First-principles data

r²SCAN+rVV10 predicts that the etch step (*O)Si(CH3)3 + H2O(g) → (*O)Si(CH3)2(OH) + CH4(g) (H2O replacing CH3) on tetragonal α-cristobalite SiO2(101) slab covered by 2.4 OSi(CH3)3 and 2.4 OH per nm² (1.63 nm² supercell) has a Bader charge of the reacting Si at the TS of 3.08 e, a Bader charge of the reacting C at the TS of -0.57 e, a Bader charge of the reacting O at the TS of -1.38 e and a Bader charge of the reacting H at the TS of 0.57 e.
r²SCAN+rVV10 predicts that the reaction Ru(chd)(CO)3 → RuC9H8O3(NH2)* (in which the surface's Si-N bond parts, with what it took from the surface in brackets; Ru(chd)(CO)3 = tricarbonyl(1,3-cyclohexadiene)ruthenium) on a-Si3N4 with 4.3 NH2/nm² and 4.3 NH/nm² (surface cell area 1.16 nm²) (remark: one patch of a glass that a learned potential made; the slab has a lower form) has a net Bader charge of the reacting Si atom at the TS of 3.19 e, a net Bader charge of the reacting N atom at the TS of -1.26 e, a net Bader charge of the reacting C atom at the TS of 0.97 e and a net Bader charge of the reacting O atom at the TS of -1.27 e.